{"formula": "triclinic C₇NH₃Se", "sg": "P1", "xc": "PBEsol+D3(BJ)", "remark": "doubtful: it includes the strain energy of another functional's geometry", "formation enthalpy [eV atom⁻¹]": 0.13}
{"formula": "tetragonal Mg-Sc-Cu compound Mg₂ScCu", "sg": "P4mm", "case": "neutral Cu_Mg (12-fold site), 32-atom simulation cell", "xc": "HSE", "density of states N(E) averaged over approximately EF ± 0.4 eV [states/eV per atom]": 0.433}
{"formula": "trigonal barium niobium rhodium oxide (BaNbRhO₆)", "sg": "P312", "case": "(112̄0) slab, 5.3 Å thick layer", "xc": "GGA-PBEsol", "electron affinity [eV]": 5.34}
{"formula": "BaTlSb", "sg": "P63mc", "xc": "r²SCAN", "remark": "doubtful: it includes the strain energy of another functional's geometry", "formation enthalpy [eV atom⁻¹]": -0.83}
{"formula": "AlB2-type HfB2", "sg": "P6/mmm", "case": "Nb substituting for Hf, 1 in 8", "xc": "r2SCAN+SOC", "substitution energy [eV]": 0.92}
{"formula": "tetragonal ScSbO₄", "sg": "I4₁md", "case": "neutral V_Sb, 24-atom simulation cell", "xc": "r²SCAN", "mean outward relaxation of the nearest neighbours around the defect [Å]": 0.138, "maximum host-atom displacement Δr_max [Å]": 0.358}
{"formula": "Rh2Si", "sg": "Pnma", "case": "Ga substituting for Si, 1 in 8", "xc": "r2SCAN+SOC", "density of states N(E) averaged over approximately EF ± 0.4 eV [states/eV per atom]": 0.641}
{"formula": "tetragonal Y-Sc-Cu compound YSc₃Cu₄", "sg": "P4/mmm", "case": "neutral V_Sc (site 3 of 3), relative to the pure elements, supercell of 32 atoms", "xc": "GGA-PBEsol", "E_f [eV]": 2.68}